## Si dangling bond (two Si and one O back bonds) near the interface of Hf0.5Zr0.5O2 on Si(001) with a SiO2 interlayer, 0.6 Å beneath the top (001) surface of Si in contact with SiO2, interface 1
r²SCAN results
remark: one site in one model; shallow levels aren't counted
stable charge with the Fermi level at the VBM of Si: 1 e
stable charge with the Fermi level at the CBM of Si: 0.00 e

## a Si dangling bond (backed by two O and one Si) near the interface of SiO2 on Si(111), 1.4 Å into the amorphous SiO2 from interface 1
r²SCAN results
remark: one site in one model; shallow levels aren't counted
stable charge with the Fermi level at the VBM of Si: 1 e
stable charge with the Fermi level at the CBM of Si: 0.00 e